| formula | system | method | remark | result |
|---|---|---|---|---|
| Ta(CH2)(CH3)2Cl2 + OH abstraction channel of the gas-phase O + Ta(CH3)3Cl2 reaction | - | transition-state theory with Eckart tunneling on ωB97M-V//ωB97X-D3(BJ) | not checked against measurements; in ωB97M-V at 300 °C it's limited by collisions, so only an upper bound; overstated, as the saddle lies below the reactants; the pair may be trapped as a complex | common logarithm of the high-pressure limiting rate coefficient in cm³ molecule⁻¹ s⁻¹ at 100 °C -9.2; common logarithm of the high-pressure limiting rate coefficient in cm³ molecule⁻¹ s⁻¹ at 200 °C -9.2; common logarithm of the high-pressure limiting rate coefficient in cm³ molecule⁻¹ s⁻¹ at 300 °C -9.2; common logarithm of the high-pressure limiting rate coefficient in cm³ molecule⁻¹ s⁻¹ at 400 °C -9.1 |
| solid La(ptac)3(bipy) | hypothetical molecular crystal built by substitution into the Ce analogue's structure, P-1, 2 f.u. per primitive cell | r2SCAN-D4//rev-vdW-DF2 | the same calculation in rev-vdW-DF2 missed its lab check on differences between like compounds | static sublimation energy without vibrational contributions 197.0 kJ mol⁻¹; subl. enthalpy (298 K, ΔE_static − 2RT approximation) 192.0 kJ mol⁻¹; D4 dispersion contribution to the static sublimation energy 116.7 kJ mol⁻¹ |
| Mn at the Σ7 (321)[-111] symmetric tilt grain boundary in fcc Cu | substituting for Cu, 4.18 solute atoms per nm² | LDA + Landauer transport | the same calculation in r2SCAN missed its lab check on pure metals' clean boundaries; the solute changed the boundary's structure; the functionals differ widely on the added resistance; what a magnetic solute adds depends strongly on the functional; may not be converged | solute-induced increase in specific grain boundary resistance 0.12 fΩ m²; areal resistance 0.272 fΩ m²; R̄ 23.7 %; specific Landauer conductance (per unit area) 0.8737 ×10¹⁵ S/m² |
| rutile TiO2 with 1 Sc for Ti and 1 V for Ti in 16 formula units | lowest arrangement found, stress-free, space group Cm, the ideal rutile cell's axes a ≤ b, single domain at 0 K and fixed strain | DFT-LDA | the same calculation in r2SCAN+rVV10 missed its lab check; the cell is polar, so this may be a frozen ferroelectric's response; undoped rutile TiO2 comes out much too soft | relative permittivity εr in the c direction from the D–E chord between ±1 MV/cm 196; polarization change ΔP from 0 to 1 MV/cm along the stiffer of the ±c directions 16.51 μC/cm²; stored energy density at 1 MV/cm along c (stiffer field polarity) 7.79 J/cm³; induced polarization P_ind at E = 1 MV/cm (along c, softer polarity) 18.02 μC/cm²; stored energy density at 1 MV/cm along c (softer field polarity) 8.64 J/cm³ |
| amorphous GeSe network | reaction Ge-Ge + H2 → Ge-H + H-Ge of one molecule with one Ge-Ge bond, at one 2.52 Å bond picked as typical, with the attacked Ge bonded to 4 Ge, and the leaving Ge to 2 Se and 2 Ge at angles of 85°, 114° and 120° to the bond | r2SCAN+rVV10 | a learned potential made the glass | ΔZPE of the pre-reaction complex (vs. free molecule + bare glass) 0.10 eV |
| the second transition state in the aqueous cleavage of the Si-O bond of Si(CH3)(OH)2-OSiH3 (a cluster model of a low-k organosilicate) by water | no further explicit waters, etchant at 1 mol/L, associative path; at this point: Si-O breaks and H transfer | B3LYP-D4/C-PCM | - | silicon–oxygen separation along the bond to the leaving group 2.184 Å; modulus of the imaginary frequency ωi 378 1/cm |
| reaction Mo((CH3)3CN)2(N(CH3)2)2* → Mo(CH3C(CH2)(CH3)N)((CH3)3CN)(N(CH3)2)2* + H* on Mo(321) precovered with 3.0 N(CH3)2 per nm² | simulation cell of 1.67 nm² in the surface plane | harmonic transition-state theory on rev-vdW-DF2 | this method missed its lab check on clean surfaces' barriers; any barrier to entering the layer is left out; may be too fast, as any rise to the separated fragments isn't counted | log10(sr) at 300 °C, with sr the reactive sticking coefficient without blocking by the layer -12.0 |
| dimerized silicon (100)-(2×1) with one Si–H bond per dimer atom | reaction Si-H* + BMe3 → Si-BMe2* + CH4 (ligand exchange on a hydrogen-ended surface), periodic cell with a 1.18 nm² cross section | r2SCAN+rVV10 | not checked against measurements | reactant Ead (negative for exothermic adsorption) -0.29 eV; net energy change from isolated reactants to isolated products -0.20 eV; pre-desorption reaction energy E_rxn (vs. separated reactants) -0.35 eV; gaseous product desorption energy 0.14 eV |